DFT results

formula & symmetry & functional & result \\
\hline
β-zirconium diiodide & - & r²SCAN+rVV10 & in-plane electron effective mass 0.71 m0; electron DOS effective mass 4.5 m0; effective DOS N$_{c}$ (T = 300 K) 2.4e+20 cm⁻³; energy distance from the lowest conduction band to the next 0.00 eV; hole effective mass 0.88 m0; in-plane m$_{h}$* 0.90 m0 \\
PS$_{2}$ & C2, No. 5 & r²SCAN+rVV10 & in-plane electron effective mass 0.79 m0; electron DOS effective mass 0.93 m0; effective DOS N$_{c}$ (T = 300 K) 2.3e+19 cm⁻³; energy distance from the lowest conduction band to the next 0.04 eV; hole effective mass 1.2 m0; in-plane m$_{h}$* 0.88 m0 \\
ZrF$_{4}$ (zirconium tetrafluoride) & Ccce, No. 68 & r²SCAN+rVV10 & in-plane electron effective mass 2.9 m0; electron DOS effective mass 7.4 m0; effective DOS N$_{c}$ (T = 300 K) 5e+20 cm⁻³; energy distance from the lowest conduction band to the next 0.43 eV; hole effective mass 7.3 m0; in-plane m$_{h}$* 5.2 m0 \\
K(O$_{2}$)F$_{2}$ & C2/m, No. 12 & r²SCAN+rVV10 & in-plane electron effective mass 11 m0; electron DOS effective mass 12 m0; effective DOS N$_{c}$ (T = 300 K) 1e+21 cm⁻³; energy distance to the next-lowest conduction band with the same spin orientation 0.65 eV; hole effective mass 16 m0; in-plane m$_{h}$* 23 m0 \\
K(H$_{2}$S)(SH) & Cmc2$_{1}$, No. 36 & r²SCAN+rVV10 & in-plane electron effective mass 0.85 m0; electron DOS effective mass 2.5 m0; effective DOS N$_{c}$ (T = 300 K) 1e+20 cm⁻³; energy distance from the lowest conduction band to the next 0.00 eV; hole effective mass 3.2 m0; in-plane m$_{h}$* 2.2 m0 \\
BaH2S8 & P-1 & r²SCAN+rVV10 & in-plane electron effective mass 1.8 m0; electron DOS effective mass 2.4 m0; effective DOS N$_{c}$ (T = 300 K) 9.4e+19 cm⁻³; energy distance from the lowest conduction band to the next 0.28 eV; hole effective mass 1.4 m0; in-plane m$_{h}$* 1.1 m0 \\
PbIBr$_{2}$ & C2/m, No. 12 & r²SCAN+rVV10 & in-plane electron effective mass 3.7 m0; electron DOS effective mass 8.3 m0; effective DOS N$_{c}$ (T = 300 K) 6e+20 cm⁻³; energy distance from the lowest conduction band to the next 1.21 eV; hole effective mass 2.1 m0; in-plane m$_{h}$* 1.4 m0 \\
LiAlP$_{2}$Se$_{6}$ & C2, No. 5 & r²SCAN+rVV10 & in-plane electron effective mass 0.68 m0; electron DOS effective mass 2.6 m0; effective DOS N$_{c}$ (T = 300 K) 1e+20 cm⁻³; energy distance from the lowest conduction band to the next 0.08 eV; hole effective mass 1.3 m0; in-plane m$_{h}$* 0.98 m0 \\
SbS2 & C2/m & r²SCAN+rVV10 & in-plane electron effective mass 0.40 m0; electron DOS effective mass 1.4 m0; effective DOS N$_{c}$ (T = 300 K) 4e+19 cm⁻³; energy distance from the lowest conduction band to the next 0.19 eV; hole effective mass 0.41 m0; in-plane m$_{h}$* 0.28 m0 \\
BaHgMnBr$_{4}$ & P2$_{1}$/m, No. 11 & r²SCAN+U+rVV10 & in-plane electron effective mass 2.1 m0; electron DOS effective mass 1.7 m0; effective DOS N$_{c}$ (T = 300 K) 5.7e+19 cm⁻³; energy distance to the next-lowest conduction band with the same spin orientation 0.09 eV; hole effective mass 3.6 m0; in-plane m$_{h}$* 5.3 m0 \\
Mn$_{4}$GeS$_{8}$ & F222, No. 22 & r²SCAN & in-plane electron effective mass 0.70 m0; electron DOS effective mass 1.5 m0; effective DOS N$_{c}$ (T = 300 K) 4.6e+19 cm⁻³; energy distance to the next-lowest conduction band with the same spin orientation 0.03 eV; hole effective mass 2.0 m0; in-plane m$_{h}$* 3.9 m0 \\
AlCrS$_{3}$ & Cmc2$_{1}$, No. 36 & r²SCAN+rVV10 & in-plane electron effective mass 1.1 m0; electron DOS effective mass 1.2 m0; effective DOS N$_{c}$ (T = 300 K) 3.3e+19 cm⁻³; energy distance to the next-lowest conduction band with the same spin orientation 0.14 eV; energy separation to the opposite-spin conduction band minimum 0.65 eV; hole effective mass 3.5 m0 \\
C$_{6}$H$_{2}$CdN$_{2}$O$_{4}$ & P2$_{1}$/c, No. 14 & r²SCAN+rVV10 & in-plane electron effective mass 5.2 m0; electron DOS effective mass 7.8 m0; effective DOS N$_{c}$ (T = 300 K) 5.5e+20 cm⁻³; energy distance from the lowest conduction band to the next 0.00 eV; hole effective mass 11 m0; in-plane m$_{h}$* 10 m0 \\
C5H3CuN5O2 & C2/c & r²SCAN+rVV10 & in-plane electron effective mass 30 m0; electron DOS effective mass 16 m0; effective DOS N$_{c}$ (T = 300 K) 1.6e+21 cm⁻³; energy distance to the next-lowest conduction band with the same spin orientation 0.00 eV; hole effective mass 22 m0; in-plane m$_{h}$* 15 m0 \\
GeTaF$_{7}$ & P2$_{1}$, No. 4 & r²SCAN+rVV10 & in-plane electron effective mass 10 m0; electron DOS effective mass 9.1 m0; effective DOS N$_{c}$ (T = 300 K) 6.9e+20 cm⁻³; energy distance from the lowest conduction band to the next 0.00 eV; hole effective mass 5.0 m0; in-plane m$_{h}$* 6.0 m0 \\
CaZn(TeO$_{3}$)$_{2}$ & C2/c, No. 15 & r²SCAN+rVV10 & in-plane electron effective mass 2.6 m0; electron DOS effective mass 4.2 m0; effective DOS N$_{c}$ (T = 300 K) 2.1e+20 cm⁻³; energy distance from the lowest conduction band to the next 0.25 eV; hole effective mass 5.4 m0; in-plane m$_{h}$* 4.1 m0 \\
N$_{2}$TeSe$_{2}$ & C2/m, No. 12 & r²SCAN+rVV10 & in-plane electron effective mass 0.14 m0; electron DOS effective mass 0.57 m0; effective DOS N$_{c}$ (T = 300 K) 1.1e+19 cm⁻³; energy distance from the lowest conduction band to the next 0.70 eV; hole effective mass 0.85 m0; in-plane m$_{h}$* 0.57 m0 \\
EuSnI$_{4}$ & P2/m, No. 10 & r²SCAN+rVV10 & in-plane electron effective mass 0.42 m0; electron DOS effective mass 0.86 m0; effective DOS N$_{c}$ (T = 300 K) 2e+19 cm⁻³; energy distance to the next-lowest conduction band with the same spin orientation 0.49 eV; energy separation to the opposite-spin conduction band minimum 0.04 eV; hole effective mass 27 m0 \\
C$_{2}$H$_{6}$CsF$_{2}$Ga & C2/c, No. 15 & r²SCAN+rVV10 & in-plane electron effective mass 0.57 m0; electron DOS effective mass 0.55 m0; effective DOS N$_{c}$ (T = 300 K) 1e+19 cm⁻³; energy distance from the lowest conduction band to the next 1.33 eV; hole effective mass 9.2 m0; in-plane m$_{h}$* 12 m0 \\
Sc$_{2}$OBr$_{2}$ & C2/m, No. 12 & r²SCAN+rVV10 & in-plane electron effective mass 2.7 m0; electron DOS effective mass 2.9 m0; effective DOS N$_{c}$ (T = 300 K) 1.2e+20 cm⁻³; energy distance to the next-lowest conduction band with the same spin orientation 0.03 eV; energy separation to the opposite-spin conduction band minimum 0.08 eV; hole effective mass 2.3 m0 \\
C$_{2}$H$_{3}$CuN$_{4}$S & P2$_{1}$/c, No. 14 & r²SCAN+rVV10 & in-plane electron effective mass 7.0 m0; electron DOS effective mass 14 m0; effective DOS N$_{c}$ (T = 300 K) 1.3e+21 cm⁻³; energy distance from the lowest conduction band to the next 0.00 eV; hole effective mass 15 m0; in-plane m$_{h}$* 10 m0 \\
Sn2SiF8 & C2/m & r²SCAN+rVV10 & in-plane electron effective mass 5.1 m0; electron DOS effective mass 3.3 m0; effective DOS N$_{c}$ (T = 300 K) 1.5e+20 cm⁻³; energy distance from the lowest conduction band to the next 0.48 eV; hole effective mass 3.1 m0; in-plane m$_{h}$* 6.8 m0 \\
PbTiO$_{3}$ (lead titanate) & C2/m, No. 12 & r²SCAN+rVV10 & in-plane electron effective mass 0.83 m0; electron DOS effective mass 0.81 m0; effective DOS N$_{c}$ (T = 300 K) 1.8e+19 cm⁻³; energy distance from the lowest conduction band to the next 0.69 eV; hole effective mass 2.3 m0; in-plane m$_{h}$* 3.2 m0 \\
MgPu$_{2}$I$_{6}$ & C2/m, No. 12 & r²SCAN+rVV10 & in-plane electron effective mass 6.1 m0; electron DOS effective mass 7.2 m0; effective DOS N$_{c}$ (T = 300 K) 4.9e+20 cm⁻³; energy distance to the next-lowest conduction band with the same spin orientation 0.00 eV; energy separation to the opposite-spin conduction band minimum 1.00 eV; hole effective mass 12 m0 \\
HgV2Cl4 & C2/m & r²SCAN+U+rVV10 & in-plane electron effective mass 3.9 m0; electron DOS effective mass 8.4 m0; effective DOS N$_{c}$ (T = 300 K) 6.1e+20 cm⁻³; energy distance to the next-lowest conduction band with the same spin orientation 0.01 eV; hole effective mass 0.82 m0; in-plane m$_{h}$* 0.55 m0 \\
C$_{4}$H$_{10}$N$_{4}$Na$_{2}$O$_{7}$ & P$\bar{1}$, No. 2 & r²SCAN+rVV10 & in-plane electron effective mass 8.4 m0; electron DOS effective mass 11 m0; effective DOS N$_{c}$ (T = 300 K) 8.8e+20 cm⁻³; energy distance from the lowest conduction band to the next 0.00 eV; hole effective mass 26 m0; in-plane m$_{h}$* 18 m0 \\
Ba$_{3}$Hf$_{2}$S$_{7}$ & Cmmm, No. 65 & r²SCAN+rVV10 & in-plane electron effective mass 0.19 m0; electron DOS effective mass 0.69 m0; effective DOS N$_{c}$ (T = 300 K) 1.4e+19 cm⁻³; energy distance from the lowest conduction band to the next 0.06 eV; hole effective mass 1.7 m0; in-plane m$_{h}$* 1.8 m0 \\
LiSO$_{3}$Cl (lithium chlorosulfonate) & C2/m, No. 12 & r²SCAN+rVV10 & in-plane electron effective mass 2.9 m0; electron DOS effective mass 1.7 m0; effective DOS N$_{c}$ (T = 300 K) 5.7e+19 cm⁻³; energy distance from the lowest conduction band to the next 0.44 eV; hole effective mass 4.6 m0; in-plane m$_{h}$* 4.6 m0 \\
diindium pentatelluride(I) & - & r²SCAN+rVV10 & in-plane electron effective mass 0.30 m0; electron DOS effective mass 0.69 m0; effective DOS N$_{c}$ (T = 300 K) 1.4e+19 cm⁻³; energy distance from the lowest conduction band to the next 0.00 eV; hole effective mass 0.48 m0; in-plane m$_{h}$* 0.49 m0 \\
SnCdSCl2 & No. 63 & r²SCAN+rVV10 & in-plane electron effective mass 0.55 m0; electron DOS effective mass 1.0 m0; effective DOS N$_{c}$ (T = 300 K) 2.7e+19 cm⁻³; energy distance from the lowest conduction band to the next 0.25 eV; hole effective mass 2.3 m0; in-plane m$_{h}$* 2.5 m0 \\
C$_{5}$H$_{5}$Ag$_{2}$Cl$_{2}$NS & P2$_{1}$/c, No. 14 & r²SCAN+rVV10 & in-plane electron effective mass 5.5 m0; electron DOS effective mass 5.3 m0; effective DOS N$_{c}$ (T = 300 K) 3.1e+20 cm⁻³; energy distance from the lowest conduction band to the next 0.00 eV; hole effective mass 11 m0; in-plane m$_{h}$* 9.0 m0 \\
Fe4Te3Se & Cmm2 & r²SCAN+rVV10 & in-plane electron effective mass 2.1 m0; electron DOS effective mass 3.7 m0; effective DOS N$_{c}$ (T = 300 K) 1.8e+20 cm⁻³; energy distance to the next-lowest conduction band with the same spin orientation 0.00 eV; hole effective mass 1.3 m0; in-plane m$_{h}$* 0.88 m0 \\